| formula | system | functional | remark | quadrupole coupling eQVzz/h of ⁶⁹Ga [MHz] | net spin on the atom (in its Voronoi cell) [electrons] |
|---|---|---|---|---|---|
| GaN | iron-on-gallium substitution complexed with a native nitrogen interstitial, charge 0, spin 2, about Cs symmetry, nucleus: Ga with 4 N at 1.93 to 1.96 Å, 3.18 Å from the atom with the most spin, mean of 2 alike | DD-PBE0 on HSE06 geometries | - | -4.56 | 0.007 |
| monoclinic Ga$_2$O$_3$ | indium-on-gallium substitution complexed with a sulfur-on-oxygen substitution, charge +1, spin 1/2, on the O site with 3 Ga at a mean 1.91 Å and the Ga site with 6 O at a mean 2.00 Å, about C1 symmetry, nucleus: Ga with 3 O at 1.81 to 1.83 Å and 1 S at 2.23 Å, 2.23 Å from the atom with the most spin | DD-PBE0 on HSE06 geometries | this charge is never the stable one | 31.2 | 0.001 |